DFT results

Ce2N2Se in P-3m1, trigonal, (10-11) surface, d_slab = 9.1 Å / r2SCAN+D3(BJ)-ATM / ionization potential 2.71 eV
InAl3P2As2 in Cm, (010) surface, 10.0 Å film / N12-SX / ionization potential 5.77 eV
potassium tetrachloridoferrate(III) in P2_1/c, monoclinic, (001) surface, d_slab = 14.6 Å / DFT (PBEsol) / ionization potential 6.98 eV
Zn2Ba2PAsO in Cm, monoclinic, (010) surface, d_slab = 10.1 Å / r2SCAN meta-GGA / ionization potential 3.88 eV
BiSrF5 in C2/c, monoclinic, (010) surface, d_slab = 8.0 Å / r2SCAN meta-GGA / ionization potential 6.39 eV
In3As2Sb in Cmc2_1, orthorhombic, (110) surface, d_slab = 8.6 Å / HSE06 hybrid DFT / ionization potential 5.31 eV
yttrium sesquioxide, film with its surfaces parallel to the (001) planes, approx. thickness 13 Å, Gd instead of the outermost Y / PBEsol+SOC / ionization potential 3.88 eV
CeH2P2O6 in P-3m1, trigonal, nanosheet, 2 monolayers / r2SCAN+D3(BJ) / ionization potential 7.02 eV